Calculated properties

Crystal  Space group  System  Functional  Density of states within about 0.4 eV of the Fermi level [states/eV per atom]  Energy relative to the unstrained cell [meV/atom]  Mean in-plane stress, positive in tension [GPa]
Ta6C5  C2/m  -1% biaxial strain in the (001) plane  r2SCAN+SOC  0.308  4.089  -5.545